1. tetragonal ordered Mg0.25Cd0.75At2 [I-42m]: rVV10 energy of formation -0.7 eV/atom
2. cubic SnAlAg [F-43m]: HSE06 energy of formation 0.1 eV/atom